Calculated properties

With DFT-PBE, we obtain for LaV5P3 (Cmcm) a magnetic moment per atom of 0.00 μB/atom.
Calculations on Sc2GeSb2Se7 (P-3m1) (+0.75% equibiaxial strain in (0001)) with GLLB-SC yield a calculated VBM–CBM gap of 0.81 eV.